According to r²SCAN+rVV10, a surface Ir atom (bonded to H and 9 Ir; level with the adsorbate-free surface's top heavy atom; one of 2 alike) beside the adsorbed product of the step AlHMe2 → AlMe2* + H* on clean Ir(111) (adsorbed at a surface density of 0.98 × 10¹⁴ per cm²) (remark: the product may have lower forms) has an interatomic distance between bonded Ir and H atoms of 1.95 Å, a shortest Ir–Ir bond length of 2.67 Å and a longest Ir–Ir bond length of 2.77 Å.